Computed values

HfRuZn11 [No. 12] by r²SCAN -> mean Bader charge (Hf) 1.53 e, mean Bader charge (Ru) -0.88 e, mean Bader charge (Zn) -0.06 e